According to HSE06, O on P's site in CaCuP (P63/mmc) has an acceptor ionization energy (0/1-) of 0.20 eV and a (0/1-) CTL below the CBM of 0.22 eV. At the r²SCAN+rVV10 with HSE06 band edges level, Pdᵢ in monoclinic PdSeO₃ (C2/m) shows a (2+/1+) CTL above the VBM of 0.04 eV.